Simulation summary

According to HSE06@PBE, a sheet of WSSe (remark: doubtful) has an E$_{vac}$ − E$_{VBM}$ of 6.02 eV.